DFT results

Task: estimate the r2SCAN result for YRuRhSi₂ (space group I4̄m2, no. 119).
Answer: interband ε2 (3 eV) 10 and interband ε2 (5 eV) 8.2

Q: What does r2SCAN give for YMg6Cu6 (space group Immm)?
A: The interband ε2 (3 eV) is 9.8 and the interband ε2 (5 eV) is 4.0.